Within r2SCAN with HSE06 band edges, a V_Nd center in HNdO5S (P21/c, No. 14) is found to have a number of unpaired electrons outside 4f shells in charge state +2 of 1, a number of unpaired electrons outside 4f shells in charge state +1 of 0.00, a number of unpaired electrons outside 4f shells in charge state 0 of 1, a number of unpaired electrons outside 4f shells in charge state -1 of 0.00 and a number of unpaired electrons outside 4f shells in charge state -3 of 0.00. Within r2SCAN+rVV10, a random mixed crystal of CuAl0.875Ga0.125Te2 (I-42d, No. 122) is found to have a ΔH_mix of 0.2 meV atom⁻¹, a regular-solution interaction parameter of 0.007 eV per shared site, a density of 5.40 g/cm^3 and a unit-cell volume increase over the Vegard value of 0.0 %. A (110)-oriented surface of AsCdGeP (I212121, No. 24) (P-terminated, with CdGe beneath, from the bulk band edges) was studied in HSE06 hybrid DFT, where its electron affinity equals 4.31 eV. Within r2SCAN meta-GGA, a random mixed crystal of Al0.625Mo0.375N (P63mc, No. 186) is found to have a ΔH_f of -0.91 eV/atom. Migration of the N_O–V_O pair in hexagonal La2O3 (singly negative) was studied in HSE06 hybrid DFT (remark: At the highest saddle the closed shell isn't the lowest electronic state), where its E_m in the (0 0 1) plane equals 2.01 eV and its highest transition-state energy among solute hops equals 2.01 eV. Within r2SCAN meta-GGA, a (10-11)-oriented surface of CaPd5 (P6/mmm, No. 191) (terminated by a half layer of Pd, with Pd and CaPd2 beneath) is found to have an E_vac − E_F of 4.41 eV. BaAs2 (Pc) was studied in r2SCAN+rVV10 with HSE06 band edges, where its Fermi-level limit for hole doping measured upward from the top of the valence band equals -0.10 eV and its n-type doping limit below the CBM equals -0.19 eV. Within r2SCAN meta-GGA, a (11-2)-oriented surface of B3Be2KO7 (C2/c, No. 15) (KBeO-terminated, with Be beneath) is found to have an outward relaxation of surface O atoms relative to the slab center of 0.11 Å, an outward relaxation of surface Be atoms relative to the slab center of -0.42 Å and an outward relaxation of surface K atoms relative to the slab center of -0.06 Å. Within r2SCAN meta-GGA, a (110)-oriented surface of CaO3Sn (Imma, No. 74) (terminated by a half layer of CaO, with O beneath) is found to have a calculated E_g,surf of 2.19 eV. Within r2SCAN with HSE06 band edges, a Mg_Y center in O12TeY6 (R-3, No. 148) (in the growth regime where the defect forms most readily) is found to have a defect formation energy ΔH_D,q (q = +1, E_F = E_V) of 0.89 eV, a defect formation energy ΔH_D,q (q = 0, E_F = E_V) of 1.87 eV and a defect formation energy ΔH_D,q (q = -1, E_F = E_V) of 3.27 eV. P on Si's site in MgSiO3 (Pbca) (site 8c at 0.05 0.73 0.66, in the growth that favours it most) was studied in r2SCAN with HSE06 band edges, where its defect formation energy at mid-gap equals 0.22 eV. Within r2SCAN meta-GGA, a (010)-oriented surface of GaLa4Pd3 (Pmm2, No. 25) (La2Pd2-terminated, with La2PdGa beneath and, on the other side, La2PdGa-terminated, with La2Pd2 beneath) is found to have a mean surface energy γ of 0.97 J m-2 and a directionally averaged mean tensile surface stress f of 1.0 N/m. Within r2SCAN with HSE06 band edges, Ta vacancy in TbTaO4 (C2/c) (in the growth that favours it most) is found to have a defect formation energy ΔH_D,q (q = -5, E_F = E_V) of 17.70 eV. A F_Se center in Cd4Se5Zn (R3m, No. 160) (3a site at x = 0, y = 0, z = 0.65, growth conditions giving the lowest defect formation energy) was studied in r2SCAN+rVV10 with HSE06 band edges (remark: further charges may be stable), where its defect formation energy at mid-gap equals 0.70 eV. A Cl_O center in BiO7Y3 (P-1, No. 2) (2i position, fractional coordinates 0.07, 0.65, 0.62) was studied in HSE06 hybrid DFT, where its (+1/-1) charge transition level above the VBM equals 1.81 eV and its (+1/-1) charge transition level below the CBM equals 1.24 eV. Within r2SCAN+rVV10 with HSE06 band edges, a N_Se center in Mg3SSe2 (Cc, No. 9) (4a site at x = 0.38, y = 0.25, z = 0.63, growth conditions giving the lowest defect formation energy) is found to have a defect formation energy ΔH_D,q (q = +2, E_F = E_V) of 3.06 eV, a defect formation energy ΔH_D,q (q = +1, E_F = E_V) of 3.01 eV, a defect formation energy ΔH_D,q (q = 0, E_F = E_V) of 2.56 eV and a defect formation energy ΔH_D,q (q = -1, E_F = E_V) of 3.48 eV. Within r2SCAN meta-GGA, a random mixed crystal of Sc3.875Al0.125C3 (I-43d, No. 220) is found to have a ΔH_mix of -8.0 meV atom⁻¹, a regular-solution interaction parameter of -0.461 eV per shared site, a density of 3.81 g/cm^3 and a unit-cell volume increase over the Vegard value of 0.5 %. A (101)-oriented surface of H7K2O9P3 (P-1, No. 2) (terminated by HO (out of HO3), with a half layer of H, PO, H, 2 O, a half layer of H, 2 O (out of HO3) and K beneath, from the bulk band edges) was studied in HSE06 hybrid DFT, where its electron affinity equals 0.10 eV. Within r2SCAN+rVV10, a (10-1)-oriented surface of AgO8S2Se (C2/m, No. 12) (O-terminated, with 2 O beneath) is found to have an outward relaxation of surface O atoms relative to the slab center of -0.17 Å. Within r2SCAN meta-GGA, a (100)-oriented surface of Cr5P3Zr (P21/m, No. 11) (Cr-terminated, with P beneath) is found to have an E_vac − E_F of 4.16 eV. A B_Al center in YAB (Al3B4O12Y) (R32, No. 155) was studied in r2SCAN with HSE06 band edges (remark: further charges may be stable), where its number of unpaired spins in charge state 0 equals 0.00, its number of unpaired spins in charge state -1 equals 1 and its number of unpaired spins in charge state -2 equals 0.00. A V_O center in O4ScTa (Pnc2, No. 30) (4c site at fractional coordinates (0.19, 0.21, 0.29), growth optimized for forming this defect) was studied in r2SCAN with HSE06 band edges (remark: further charges may be stable), where its defect formation energy at mid-gap equals -0.33 eV. The (111) surface of Pr3AlN (Pm-3m) (ending in half a plane of N over Pr3Al) was studied in r2SCAN+rVV10, where its surface formation energy equals 1.44 J m-2. A Co_Mg center in CdMgP4Si2 (I-4, No. 82) (in the growth regime where the defect forms most readily) was studied in r2SCAN with HSE06 band edges, where its defect formation energy at mid-gap equals 1.27 eV.